Calculated properties

Q: What does PET-MAD-S 1.6 (machine-learned potential) give for rock-salt HfC (space group Fm-3m) (remark: without LO-TO splitting)?
A: The top zone-centre optical mode is 411 cm^-1.

Task: estimate the LAK result for TaAg (space group P4/nmm) (on the lattice of ZrAg).
Answer: D(E) averaged from about 0.2 eV below to about 0.2 eV above EF 0.749 states/eV per atom and ⟨vF⟩ 4.255 10⁵ m/s

Task: estimate the GGA-PBEsol result for HfSnGe4Si2O16 (space group C2/m, monoclinic).
Answer: distance from silicon to the closest atom in its first coordination shell 1.782 angstrom and maximum first-shell bond length around silicon 1.851 angstrom

Q: What does GGA-PBE give for BaSrHfSnO6 (space group P4_2/m, tetragonal)?
A: The effective mass of electrons is 0.37 m₀.

Task: estimate the GGA-PBE result for CuMnP (space group P4/nmm, tetragonal) (-1.2% uniaxial strain along [100]).
Answer: cell length c 6.184 angstrom, D_calc 6.655 g cm⁻³, mean nearest-neighbour (NN) spacing 2.307 angstrom, distance from manganese to the closest atom in its first coordination shell 2.246 angstrom, maximum first-shell bond length around manganese 2.246 angstrom and ⟨ε⊥⟩ 0.296 %

Task: estimate the GFN1-xTB (tight binding) result for GaAl4As5 (space group Imm2, orthorhombic) (+0.5% uniaxial strain along [001]).
Answer: strain energy 0.085 meV/atom and uniaxial tensile stress (negative in compression) 0.247 GPa

Task: estimate the GGA-PBEsol result for cubic BaCl2 (+1.5% uniaxial strain along [001]).
Answer: D_calc 3.621 g cm⁻³, mean nearest-neighbour (NN) spacing 3.142 angstrom, distance from chlorine to the closest atom in its first coordination shell 3.142 angstrom, maximum first-shell bond length around chlorine 3.142 angstrom and ⟨ε⊥⟩ -0.421 %
Measurements on unstrained BaCl2 (Pnma) find a density of 3.89 g/cm³ (298 K).

Q: What does r²SCAN give for In2AlP3 (space group P3m1, trigonal) (on the lattice of In2AlAs3)?
A: The Voigt–Reuss–Hill shear modulus is 36.40 GPa, the polycrystalline Young's modulus (Hill) is 86.26 GPa, the elastic stiffness c11 is 98.68 GPa, the elastic stiffness c12 is 22.03 GPa and the elastic stiffness c13 is 15.28 GPa.

Q: What does r²SCAN give for LaLuAl2O6 (space group P4/mmm, tetragonal) (at 10 GPa)?
A: The cell volume per atom is 9.9 A^3/atom.

Task: estimate the LDA result for Nb3Si (space group Pm-3n, cubic) (on the lattice of Mo3Si).
Answer: electronic DOS g(EF) 1.075 states/eV per atom

Task: estimate the GGA-PBEsol result for ZrSn3S8 (space group R-3m) (-1.5% biaxial strain in the (0001) plane).
Answer: strain energy 3.607 meV/atom and mean biaxial stress (tension positive) -1.511 GPa

Q: What does GGA-PBEsol give for HgS (space group P63mc) (+2.25% biaxial strain in the (0001) plane)?
A: The computed Eg is 0.00 eV.
As measured, unstrained HgS (P3121) has a band gap of 2.0 eV (red form).

Task: estimate the rev-vdW-DF2 result for CuMoP2S6 (space group C2, monoclinic).
Answer: maximum site-projected spin moment 2.105 μ_B

Q: What does GGA-PBEsol give for TiNiAl2 (space group Pmc21) (+2% biaxial strain in the (100) plane) (remark: doubtful)?
A: The maximum first-shell bond length around aluminum is 2.999 angstrom.

Q: What does r²SCAN+rVV10 give for ZrPdSi2 (space group Pmn2_1, orthorhombic) (on the lattice of ZrNiSi2)?
A: The D(E) averaged from about 0.2 eV below to about 0.2 eV above EF is 0.231 states/eV per atom.

Q: What does GGA-PBEsol give for GaAlAsSb (space group P3m1, trigonal) (at 2 GPa)?
A: The lattice constant a is 4.119 angstrom, the cell length c is 27.18 angstrom, the D_calc is 4.881 g cm⁻³, the mean nearest-neighbour (NN) spacing is 2.499 angstrom, the distance from arsenic to the closest atom in its first coordination shell is 2.438 angstrom and the maximum first-shell bond length around arsenic is 2.493 angstrom.

Task: estimate the GGA-PBE result for SmPdGa3 (space group I-4m2, tetragonal).
Answer: D_calc 7.820 g cm⁻³, mean nearest-neighbour (NN) spacing 2.698 angstrom, lattice constant a 4.274 angstrom, cell length c 10.83 angstrom and avg. NN distance at the Pd site (4 neighbors) 2.579 angstrom

Q: What does HSE give for La2Si2O7 (space group P21/m) (+1% biaxial strain in the (001) plane)?
A: The computed minimum vertical band gap is 6.668 eV.

Task: estimate the RPBE result for CsRbCl2 (space group P4/mmm, tetragonal).
Answer: effective mass of electrons 0.37 m₀

Q: What does PET-MAD-S 1.6 (machine-learned potential) give for ZrMo3N4 (space group P2/m, monoclinic)?
A: The cell volume per atom is 10.6 A^3/atom.

Q: What does PET-OMat-S (machine-learned potential) give for MgCdZn2O4 (space group Amm2) (-0.8% uniaxial strain along [010])?
A: The strain energy is 0.258 meV/atom and the uniaxial tensile stress (negative in compression) is -0.739 GPa.

Q: What does r²SCAN give for AuPb4 (space group Ccce, orthorhombic)?
A: The computed Eg is 0.00 eV.

Task: estimate the GGA-PBE result for Co3Au2Ag3Sn4 (space group P2/m, monoclinic).
Answer: D(E) averaged from about 0.4 eV below to about 0.4 eV above EF 0.659 states/eV per atom, spin polarization P close to the Fermi level -35.18 % and maximum site-projected spin moment 0.992 μ_B

Q: What does GGA-PBE give for θ-Al2O3 (+3% uniaxial strain along [010])?
A: The effective mass of electrons is 0.36 m₀.

Q: What does SevenNet-l3i5 (machine-learned potential) give for Ti2V4TaNbSi8 (space group Amm2, orthorhombic) (-1.6% uniaxial strain along [100]) (remark: doubtful: it relaxed to a cell whose proportions differ from the given one's by over 8%)?
A: The cell volume per atom is 14.4 A^3/atom.

Q: What does GGA-PBE give for KY2CuS4 (space group Cmcm) (remark: doubtful: the differences between the cells may be largely numerical noise or rounding)?
A: The hole effective mass mh* harmonically averaged over directions is 0.638 m₀.

Q: What does GGA-PBEsol give for Hf2ZrTi2N5 (space group I4/mmm, tetragonal)?
A: The cell volume per atom is 10.7 A^3/atom.

Task: estimate the GGA-PBEsol result for Ca4GeN4 (space group P2_1/c, monoclinic) (+1.5% biaxial strain in the (010) plane).
Answer: effective mass of electrons 0.33 m₀

Task: estimate the WC result for Mg2SSe (space group P-4m2, tetragonal) (-1% uniaxial strain along [110]).
Answer: computed minimum vertical band gap 2.669 eV

Q: What does LDA give for Co2Ni2Cu4Al7 (space group P3m1, trigonal)?
A: The D(E) averaged from about 0.4 eV below to about 0.4 eV above EF is 0.719 states/eV per atom, the spin polarization P close to the Fermi level is -47.60 % and the maximum site-projected spin moment is 1.370 μ_B.

Q: What does EAM (force field) give for TaW3 (space group P2/m)?
A: The Voigt–Reuss–Hill shear modulus is 130.5 GPa, the polycrystalline Young's modulus (Hill) is 338.5 GPa, the Poisson's ratio from the Hill-averaged bulk and shear moduli is 0.297, the longitudinal wave velocity of the polycrystalline aggregate is 4.920 km/s, the S-wave velocity of the polycrystalline material is 2.644 km/s and the Debye temperature ΘD from the average sound velocity is 346.7 K.

Task: estimate the r²SCAN result for Ta3Nb3C2P4 (space group P-3m1, trigonal).
Answer: D(E) averaged from about 0.4 eV below to about 0.4 eV above EF 0.627 states/eV per atom